{"formula": "solid C6H18Ge2S (SMILES [CH3][Ge]([CH3])([CH3])[S][Ge]([CH3])([CH3])[CH3])", "case": "molecular crystal, space group C2/c, 2 formula units per primitive cell, hypothetical packing copied from the Si analogue", "xc": "rev-vdW-DF2", "average Ge–S bond length [angstrom]": 2.260, "average Ge–C bond length [angstrom]": 1.963, "minimum intermolecular S–H distance [angstrom]": 2.98, "shortest intermolecular H···H distance [angstrom]": 2.32, "minimum intermolecular C–H distance [angstrom]": 2.99}
{"formula": "solid C12H28GeN2S3 (SMILES CN(C)CC(C)(C)[S][Ge]1([S-])[S]C(C)(C)C[N+]1(C)C)", "case": "molecular solid, space group: P21/c, formula units per primitive cell: 4", "xc": "rev-vdW-DF2", "average Ge–S bond length [angstrom]": 2.231, "average Ge–N bond length [angstrom]": 2.221, "minimum intermolecular S–H distance [angstrom]": 2.70, "minimum intermolecular C–H distance [angstrom]": 2.77, "shortest intermolecular H···H distance [angstrom]": 2.20}